Simulation summary

When a metal with a share of the trapped electrons at interstitial H (charge -1; with two electrons trapped on metals) in amorphous In-Ga-Zn oxide (In:Ga:Zn = 2:1:3) is calculated with LAK on r2SCAN geometries (remark: such values missed their lab check, which had only other elements; a learned potential made the glass; some sites may ionize in a larger cell; most sites include a lasting rearrangement of the glass; most sites are probably less stable than at charge +1), the size of the quadrupole coupling C_Q of ¹¹⁵In (mean over 6 sites where that is In) is 291 MHz, the size of the quadrupole coupling C_Q of ¹¹⁵In (lowest of 6 sites where that is In) is 172 MHz, the size of the quadrupole coupling C_Q of ¹¹⁵In (highest of 6 sites where that is In) is 388 MHz and the scatter (1σ) of the size of the quadrupole coupling C_Q of ¹¹⁵In (over 6 sites where that is In) is 78 MHz. We ran LAK on r2SCAN geometries on a metal with a share of the trapped electrons at an O vacancy holding one H (charge -1; with two electrons trapped on metals) in amorphous indium-zinc oxide (2:1 In:Zn) (remark: such values missed their lab check, which had only other elements; a learned potential made the glass; most sites may ionize in a larger cell; some sites aren't minima in HSE06; most sites include a lasting rearrangement of the glass; most sites are probably less stable than at charge +1) and found that its size of the quadrupole coupling C_Q of ¹¹⁵In (mean over 4 sites where that is In) is 268 MHz, its size of the quadrupole coupling C_Q of ¹¹⁵In (lowest of 4 sites where that is In) is 189 MHz, its size of the quadrupole coupling C_Q of ¹¹⁵In (highest of 4 sites where that is In) is 360 MHz and its scatter (1σ) of the size of the quadrupole coupling C_Q of ¹¹⁵In (over 4 sites where that is In) is 89 MHz. We ran r2SCAN on the metal atom (of those within 4 Å) whose 1s level changes most at an O vacancy (charge +2) in amorphous oxide with a metal composition of In:Ga:Zn = 2:1:1 (remark: such values missed their lab check, which had only other elements; a learned potential made the glass; some sites include a lasting rearrangement of the glass) and found that its size of the quadrupole coupling C_Q of ¹¹⁵In (mean over 13 sites where that is In) is 302 MHz, its size of the quadrupole coupling C_Q of ¹¹⁵In (lowest of 13 sites where that is In) is 165 MHz, its size of the quadrupole coupling C_Q of ¹¹⁵In (highest of 13 sites where that is In) is 467 MHz, its scatter (1σ) of the size of the quadrupole coupling C_Q of ¹¹⁵In (over 13 sites where that is In) is 104 MHz, its size of the quadrupole coupling C_Q of ¹¹⁵In (mean over the 6 sites where it's bonded to 4 O) is 324 MHz and its size of the quadrupole coupling C_Q of ¹¹⁵In (mean over the 5 sites where it's bonded to 5 O) is 298 MHz. When the nearest metal to an H on metal at interstitial H (charge -1) in a-InGaZnO4 cooled at a rate of 270 × 10¹² K/s is calculated with HSE06 on r2SCAN geometries (remark: such values missed their lab check, which had only other elements; a learned potential made the glass; some sites include a lasting rearrangement of the glass; most sites probably have a lower form), the size of the quadrupole coupling C_Q of ¹¹⁵In (mean over 6 sites where that is In) is 333 MHz, the size of the quadrupole coupling C_Q of ¹¹⁵In (lowest of 6 sites where that is In) is 168 MHz, the size of the quadrupole coupling C_Q of ¹¹⁵In (highest of 6 sites where that is In) is 507 MHz and the scatter (1σ) of the size of the quadrupole coupling C_Q of ¹¹⁵In (over 6 sites where that is In) is 116 MHz.